{"compound": "monoclinic ordered InSbSe0.75S0.25", "space_group": "Cm", "method": "r2SCAN+rVV10", "remark": "doubtful: it includes the strain energy of another functional's geometry", "E_mix (ref. InSbSe and InSbS, both Pm) [meV/atom]": -0.419}